SnMg2GeN4 (space group Pc) was studied in r2SCAN+D3(BJ)-ATM, where its harmonic average of the effective mass of holes over crystal directions equals 0.562 m0.
GaSe (space group C2/m) (lattice parameters set to GaTe values) was studied in rVV10, where its lowest optical phonon frequency at Γ (imaginary shown as negative) equals 43.26 cm⁻¹.
ZrTaSnSe6 (space group P3m1) was studied in r2SCAN+D3(BJ), where its V/N equals 24.5 A^3/atom.
Within GGA-PBEsol, CrC (space group Fm-3m) (under biaxial strain of -0.8% in the (110) plane) is found to have a lowest optical phonon frequency at Γ (imaginary shown as negative) of 478.1 cm⁻¹.
Al2SSe2 (space group C2/m) was studied in r²SCAN, where its electron effective mass equals 0.45 m0.
AcLaTl2SeS3 (space group Pm) was studied in HSE, where its maximum zone-centre vibrational frequency of the computational cell equals 238.8 cm⁻¹ and its ΔH_mix relative to AcLaTl2Se4 (P2/m) and AcLaTl2S4 (P2/m) equals -1.309 meV/atom.
InK2CsCl6 (space group R3) (under biaxial strain of -1% in the (0001) plane) was studied in r²SCAN, where its strain component in the direction normal to (0001) equals 1.359 %.
Within PET-OMat-S (machine-learned potential), HfCa6S8 (space group Fm-3m) is found to have a lowest optical phonon frequency at Γ (imaginary shown as negative) of 89.37 cm⁻¹, a lattice thermal conductivity (κxx + κyy + κzz)/3 at 300 K of 4.516 W m-1 K-1 and a mean κ_lat of the monoisotopic crystal at T = 300 K of 4.583 W m-1 K-1.
CuPd3 (space group P63/mmc) was studied in HSEsol+SOC, where its calculated energy gap equals 0.00 eV.
Ru2NbZr (space group Fm-3m) was studied in r²SCAN, where its formation energy per atom equals -0.46 eV/atom.
MgZnCdS3 (space group P1) was studied in GGA-PBEsol, where its crystal density equals 3.748 g/cm3, its mean nearest-neighbour distance equals 2.376 angstrom, its lattice constant a equals 6.846 angstrom, its cell length b equals 6.859 angstrom, its c-axis lattice parameter equals 6.874 angstrom and its ⟨dNN⟩ (S site, 4-fold coordination) equals 2.430 angstrom.
Within GGA-PBEsol, Sn4SrSe2S3 (space group Imm2) is found to have a formation energy per atom of -0.78 eV/atom.